Simulation summary

| Formula | Symmetry | Case | Theory | Remark | Result |
|---|---|---|---|---|---|
| third intermediate in the aqueous cleavage of the Si-N bond of Si(SiH3)(NH2)2-NHSiH3 (a cluster model of silicon-rich nitride) by water (helped by H3PO4) | - | 3 further explicit waters, etchant at 1 mol/L, associative path; at this point: adduct | B3LYP-D4/C-PCM | - | Si-N distance (bond to the leaving group) 1.997 Å; Si-O distance (new bond) 1.639 Å; angle between the new bond and the bond to the leaving group 85 degrees |
| the gas-phase dissociative electron attachment e⁻ + TiCpMe2 → TiMe2⁻ + Cp | - | - | B2GP-PLYP-D3(BJ)//ωB97X-D3(BJ) | not checked against measurements | thermochemical threshold energy at 0 K 3.85 eV |
| bare Ru(0001) | - | triethylaluminium adsorbed on a full inhibitor layer of (dimethylamino)trimethylsilane (bound by SiMe3(NMe2) → SiC5H14N* + ½ H2; 1.9 per nm²), 1.57 nm² cell | transition-state theory on optB88-vdW//r²SCAN+rVV10 | not checked against measurements; the inhibitors move aside, over an unknown barrier; with estimated vibrations | Arrhenius activation energy of molecular desorption (250 °C) 1.03 eV; log10 of the rate constant of molecular desorption in s⁻¹ (150 °C) 7.5; log10 of the rate constant of molecular desorption in s⁻¹ (250 °C) 9.9; log10 of the rate constant of molecular desorption in s⁻¹ (350 °C) 11.5 |
| the reaction Al(CH3CH(CH2)CH3)3* + TiF4* → Al(CH3CH(CH2)CH3)3F* + TiF3* on Al-terminated γ-TiAl(110) | - | - | r²SCAN+rVV10//rev-vdW-DF2 | the same calculation in rev-vdW-DF2 missed its lab check; a lower path, on which other bonds change too, may exist; a much lower path may exist; the slab's lower magnetic state isn't used; further bonds break past the saddle | activation barrier from the separately adsorbed reactants 2.40 eV |
| dissociation of Al(N(CH₃)₂)2F* into Al(N(CH₃)₂)2* and F* on Al/Co-terminated CoAl(110) | - | - | harmonic transition-state theory on rev-vdW-DF2 | this method missed its lab check on barriers | log10 of the forward rate constant in s⁻¹ (200 °C) 4.1; log10 of the forward rate constant in s⁻¹ (300 °C) 5.8; log10 of the forward rate constant in s⁻¹ (400 °C) 6.9; log10 of the backward rate constant in s⁻¹ (300 °C, per site at unit coverages) 12.4; log10 of the reaction probability per collision from the gas (300 °C) 0.0 |
| orthorhombic ZrSi₂ | Cmcm | off-center substitutional H at the Si site, Si 4c site with nearest-neighbor Si at 2.39 Å | PBEsol + defect scattering theory | not checked against measurements; may not be converged with the cell's size; another form has nearly the same energy | residual resistivity in the dilute limit (averaged over directions) 20.8 μΩ cm per at.% |
| Hf(NEtMe)4 adsorbed on Si(111), with one CH3 on each top Si atom | - | not dissociated, surface concentration 0.65E14 cm-2 | r²SCAN+rVV10 | - | net Bader charge on the adsorbate 0.00 e; vacuum level shift on adsorption -0.01 eV |
| non-crystalline Ga-Zn oxide of metal composition Ga:Zn = 1:1 | - | Zn atom (bonded to 5 O; 2.99 Å from the defect) at an O vacancy (charge +2; the missing O was bonded to 2 Ga and 2 Zn; nearest metals Ga at 2.5 Å, Zn at 2.6 Å, Zn at 3.0 Å, Ga at 3.1 Å and Zn at 3.1 Å) | r²SCAN | such values missed their lab check; a learned potential made the glass | quadrupole coupling C_Q of ⁶⁷Zn -14.6 MHz; field-gradient asymmetry η 0.87 |
| wurtzite CdS | - | C_{S} defect, best-case growth conditions for incorporation, μ_C = 0 eV and μ_S = -1.57 eV with the elemental standard states as zero | r²SCAN+rVV10 with HSE06 band edges | not checked against measurements | formation energy with Fermi level in mid gap 4.98 eV |
| amorphous In-Ga-Zn oxide (In:Ga:Zn = 10:1:1) | - | O atom (of a hydroxyl; neighbours In at 2.23 Å (which has 6 O), In at 2.35 Å (6 O), In at 2.41 Å (6 O); H at 0.971 Å; 0.97 Å from the defect) at interstitial H (charge +1; as a hydroxyl; nearest metals In at 2.5 Å, In at 2.6 Å, In at 2.6 Å, In at 2.9 Å and In at 3.1 Å) | HSE06 on r²SCAN geometries | such values missed their lab check; a learned potential made the glass | quadrupole coupling C_Q of ¹⁷O -6.38 MHz; field-gradient asymmetry η 0.46 |
| H-covered 4H-SiC(000-1) | - | reaction SiH2Cl2(g) + H* → SiH2Cl* + HCl(g) (exchange with a surface group; the two bonds swap partners) at a surface C atom, 0.98 nm² cell | HSE06-D3(BJ)//r²SCAN+rVV10 with a CCSD(T) cluster correction | not checked against measurements | adsorption energy before reaction (negative if bound) -0.37 eV; reaction energy (from the separated reactants to the separated products) 0.30 eV; reaction energy (from the separated reactants to the adsorbed products, before desorption) 0.04 eV; desorption energy of the gaseous product 0.27 eV |
| zinc-blende ZnS | F4̄3m | interstitial F diffusion, path: the lowest for long-range travel, charge -1 | GGA-PBEsol | not checked against measurements | migration barrier 1.17 eV; migration volume (positive if pressure raises the barrier) -2.5 Å³; slope of the migration barrier with tensile biaxial strain in the (001) plane (minimum over orientations) -14 meV/%; slope of the migration barrier with tensile biaxial strain in the (001) plane (maximum over orientations) 22 meV/%; slope of the migration barrier with tensile strain under uniaxial stress along [110] (minimum over orientations) -42 meV/%; slope of the migration barrier with tensile strain under uniaxial stress along [110] (maximum over orientations) 27 meV/% |
| single gas-phase pair of neutral Ba and Tl atoms | - | state: lowest found, energy reference: free atoms | scalar-relativistic ωB97M-V | not checked against measurements; lacks spin-orbit coupling, which matters here | interaction energy (2 Å apart) 9.446 eV; interaction energy (2.2 Å apart) 4.733 eV; interaction energy (2.4 Å apart) 2.231 eV; interaction energy (2.6 Å apart) 0.830 eV; interaction energy (2.8 Å apart) 0.148 eV |
| P–O hydrolysis of PO(OH)₂-OPO(OH)₂ (PSG cluster model) in pure water | - | neat H₂O, direct path not via an adduct, 3 added explicit H₂O | ωB97M-V/C-PCM//B3LYP-D4 | this method missed its lab check | Gibbs energy barrier at 25 °C (largest rise from the reactants or any minimum reached first) 108.9 kJ/mol; log10 of the Eyring rate per bond in s⁻¹ (25 °C, in pure water) -6.3 |
| gas-phase dissociative ionization e⁻ + SiF3(Me-amd) → SiF2(Me-amd)⁺ + F + 2 e⁻ | - | Me-amd: N,N'-dimethylacetamidinato | r²SCAN-D4//ωB97X-D3(BJ) | not checked against measurements | thermochemical threshold energy at 0 K 11.71 eV |
| AlN(101̄0) with 1 ML of NH₂ on Al and 1 ML of H on N (1 ML = one per top-layer atom of that element) | - | surface N atom (bonded to 3 Al, and to Al of the adsorbate; 1.7 Å below the adsorbate-free surface's top heavy atom) beside the adsorbed product of the step N-H* + AlCl3 → N-AlCl2* + HCl, adsorbed at an areal density of 1.08/nm² | r²SCAN+rVV10 | the product may have lower forms | shortest bond length N-Al 1.90 Å; longest bond length N-Al 1.91 Å; bond length N-Al (to the adsorbate) 1.88 Å |